Calculated properties

Calculations on a neutral Ga vacancy in a sheet of GaS (36-atom cell) with PBEsol yield an out-of-plane distance between the outermost atoms of 4.855 Å, a mean outward displacement of first-shell atoms from the defect site of -0.305 Å and a largest displacement of a host atom of 1.296 Å. Calculations on substitutional Li in a sheet of C (1.39% Li-doped) with r2SCAN yield an out-of-plane distance between the outermost atoms of 1.788 Å, an average distance from the dopant site to its 3 nearest neighbors of 2.074 Å and a change in the in-plane area per atom of 0.184 %. With PBEsol, we obtain for a neutral missing Se atom in a sheet of GeAsSe (24-atom simulation cell) an out-of-plane distance between the outermost atoms of 3.386 Å, a mean outward displacement of first-shell atoms from the defect site of -0.237 Å and a largest displacement of a host atom of 0.399 Å. With PBE, we obtain for a neutral missing Sb atom (site 3 of 3) in a sheet of ScSb3Se2Te4 (20-atom simulation cell) an out-of-plane distance between the outermost atoms of 7.314 Å. Calculations on I substituting for Se in a sheet of SnSeTe (14.3% I) with PBEsol yield an out-of-plane distance between the outermost atoms of 3.795 Å, an average distance from the dopant site to its 3 nearest neighbors of 3.156 Å and a change in the in-plane area per atom of 3.325 %. With PBEsol, we obtain for a neutral missing Ga atom (next to 1 Ga and 3 Se) in a sheet of ordered GaTe0.5Se0.5 (36-atom simulation cell) an out-of-plane distance between the outermost atoms of 5.089 Å, a mean outward displacement of first-shell atoms from the defect site of -0.635 Å and a largest displacement of a host atom of 1.745 Å. With PBE, we obtain for a neutral missing S atom (next to 4 Bi and 2 Sb) in a sheet of Bi3SbS3Te3 (20-atom simulation cell) an out-of-plane distance between the outermost atoms of 7.175 Å, a mean outward displacement of first-shell atoms from the defect site of -0.082 Å and a largest displacement of a host atom of 0.419 Å. With LDA, we obtain for a neutral missing S atom (next to 2 Mo and 1 Re) in a sheet of MoReS4 (molybdenum rhenium sulfide) (36-atom simulation cell) an out-of-plane distance between the outermost atoms of 3.307 Å, a mean outward displacement of first-shell atoms from the defect site of 0.097 Å and a largest displacement of a host atom of 0.288 Å. With PBE, we obtain for a neutral missing W atom (site 1 of 2) in a sheet of W2MoS6 (tungsten molybdenum sulfide) (27-atom simulation cell) an out-of-plane distance between the outermost atoms of 3.151 Å, a mean outward displacement of first-shell atoms from the defect site of 0.018 Å and a largest displacement of a host atom of 0.084 Å. With PBE, we obtain for a neutral missing Se atom (next to 2 Mo and 1 Ta) in a sheet of TaMoSe4 (tantalum molybdenum selenide) (36-atom simulation cell) an out-of-plane distance between the outermost atoms of 3.449 Å, a mean outward displacement of first-shell atoms from the defect site of 0.240 Å and a largest displacement of a host atom of 0.570 Å. Calculations on neutral antisite W on the S sublattice in a sheet of WSSe (36-atom simulation cell) with PBEsol yield an out-of-plane distance between the outermost atoms of 3.582 Å, a mean outward displacement of first-shell atoms from the defect site of 0.009 Å and a largest displacement of a host atom of 0.094 Å. Calculations on neutral antisite Ge on the Te sublattice (next to 3 Ge and 3 Sb) in a sheet of GeSb2SeTe3 (28-atom simulation cell) with PBE yield an out-of-plane distance between the outermost atoms of 10.78 Å, a mean outward displacement of first-shell atoms from the defect site of -0.187 Å and a largest displacement of a host atom of 0.247 Å.